First-principles data

ωB97M-V//ωB97X-D3(BJ) run on gaseous LaCl3(PH3), name: trichloro(phosphine)lanthanum finished: proportion of La 5d character in the extra electron's orbital in the optimised anion structure = 49 %, proportion of La 6s character in the extra electron's orbital in the optimised anion structure = 28 %, proportion of H 1s character in the extra electron's orbital in the optimised anion structure = 4 %, weight of the relaxed anion's excess-electron orbital outside the span of the occupied free-atom shells = 14 %, r_rms (added-electron orbital, anion at its optimized geometry) = 2.4 Å
ωB97M-V//ωB97X-D3(BJ) run on gaseous LaBr3, name: lanthanum tribromide finished: proportion of La 5d character in the extra electron's orbital in the optimised anion structure = 56 %, proportion of La 6s character in the extra electron's orbital in the optimised anion structure = 39 %, weight of the relaxed anion's excess-electron orbital outside the span of the occupied free-atom shells = 5 %, r_rms (added-electron orbital, anion at its optimized geometry) = 2.2 Å
ωB97M-V//ωB97X-D3(BJ) run on gaseous LaF, name: lanthanum monofluoride finished: proportion of La 5d character in the extra electron's orbital in the optimised anion structure = 86 %, proportion of La 6s character in the extra electron's orbital in the optimised anion structure = 7 %, weight of the relaxed anion's excess-electron orbital outside the span of the occupied free-atom shells = 7 %, r_rms (added-electron orbital, anion at its optimized geometry) = 2.0 Å